1. La2Ta3O8S2 (space group Pnnm), Ta vacancy, site 4e at 0 0 0.29: r²SCAN with HSE06 band edges (remark: Its formation energy is below zero at every Fermi level, so either the crystal takes up this defect in bulk, or a competing phase that would limit it isn't listed) emission linewidth at 300 K for electron capture by the +1 charge state 0.34 eV
2. pseudowollastonite (CaSiO<sub>3</sub>) (space group #15), substitutional Li impurity at the Ca site (LiCa), site 4e at 0 0.66 0.25: DD-RSH-CAM (remark: further charges may be stable) (1-/0) CTL above the VBM 2.73 eV, (1-/0) CTL below the CBM 6.21 eV
3. Hf2ON2 (space group I4/mmm), (101) surface, ending in N over Hf: r²SCAN tensile surface stress τ averaged over in-plane directions 2.1 N/m
4. (100) BaCaMnTe<sub>3</sub> surface (space group #63), top layer BaCaMnTe<sub>3</sub>, then BaCaMnTe<sub>3</sub>: r²SCAN+rVV10 offset of occupied surface levels above the VB edge 0.18 eV, tensile surface stress τ averaged over in-plane directions 0.5 N/m
5. In<sub>6</sub>IrO<sub>12</sub> (space group #148), In diffusion via vacancies, ion charge: 3, path: the easiest that leads in all three directions: r²SCAN on a learned potential's paths activation energy for migration in all three dimensions 1.85 eV
6. bulk Janus 3R-MoSeS, substitutional Cr impurity at the Mo site (CrMo), in the growth that favours it most: r²SCAN+rVV10 with HSE06 band edges ΔH<sub>f</sub> (E<sub>F</sub> = E<sub>VBM</sub> + E<sub>g</sub>/2) 0.92 eV
7. (100) Pd<sub>5</sub>B<sub>2</sub> surface (space group #15), top layer half a layer of Pd, then Pd and B: r²SCAN work function φ 4.54 eV
8. ordered ZnTe<sub>0.5</sub>Se<sub>0.5</sub> (space group #156), Se vacancy (VSe): r²SCAN+rVV10 with HSE06 band edges (0/2+) CTL above the VBM 0.53 eV, (0/2+) CTL below the CBM 0.97 eV
9. Bi<sub>2</sub>PdZrO<sub>6</sub> (space group #5), electron trapped by its own lattice distortion: r²SCAN polaron self-trapping energy 0.43 eV, level depth from the CBM (E<sub>CBM</sub> − E) 1.23 eV, lattice distortion energy 0.80 eV, migration barrier 0.28 eV
10. Cr<sub>2</sub>AlC MAX phase, dilute substitutional N impurity at the C site (NC): r²SCAN (remark: with a chemical potential of -0.06 eV for the replaced atom) ΔH<sub>sol</sub> (elemental solute reference) -1.26 eV
11. tetragonal Al8Fe4Er (space group I4/mmm, no. 139), (100) face, terminated by ErAl4 over Al: r²SCAN work function φ 4.28 eV
12. MgGa<sub>2</sub>Se<sub>2</sub>S<sub>2</sub> (space group #166), substitutional N impurity at the Se site (NSe): HSE06 (1-/1+) CTL above the VBM 0.68 eV, (1-/1+) CTL below the CBM 1.70 eV
13. La2ScAlS6 (space group P21/c), (10-1) surface, ending in S over S and S: r²SCAN outward displacement of the outermost S atoms relative to the slab centre -0.10 Å
14. (100) orthorhombic Ca<sub>2</sub>Si surface (space group #62), top layer Ca, then Ca, from the bulk band edges: r²SCAN CBM depth below vacuum 1.87 eV
15. AlN, substitutional Zr impurity at the Al site (ZrAl): HSE06 (0/1+) CTL above the VBM 4.59 eV, (0/1+) CTL below the CBM 1.01 eV, (1-/0) CTL above the VBM 5.25 eV, (1-/0) CTL below the CBM 0.35 eV
16. Mn0.25Sc0.75IrSi (space group Pnma), random alloy: r²SCAN mean atomic volume 15.5 A^3/atom